Computed values

Sn2Ge3STe4 in Cm | r2SCAN | strong-absorption onset (α = 10 μm⁻¹): 1.134 eV | reflectance (589 nm): 57.75 % | refractive index at a wavelength of 589 nm: 4.677 | k at 589 nm: 3.472 | refractive index at a wavelength of 193 nm: 1.207 | k at 193 nm: 1.866
KV5S8 in C2/m, neutral S vacancy (site 4 of 4), 28-atom cell | PBEsol (remark: doubtful: the cell, or its vacuum, may be too small for this result) | average outward breathing displacement of the defect's nearest neighbours: 0.349 Å | max. displacement of host atoms: 0.531 Å
InAlGaNAs₂ in P1 | HSE06 (remark: doubtful: it includes the strain energy of another functional's geometry) | excess enthalpy over a mechanical mixture of Cm InAl₂NAs₂ and Cm InGa₂NAs₂: 11.55 meV atom⁻¹
Ni₆AlTe₂ in Cm, neutral V(Al), 36-atom cell | N12 | D(E) averaged from about 0.4 eV below to about 0.4 eV above EF: 0.936 states/eV per atom